HfTaGe₄ [C2/m] by DFT (r2SCAN) → mean bond length between the Ta site and its 10 nearest neighbours 2.792 angstrom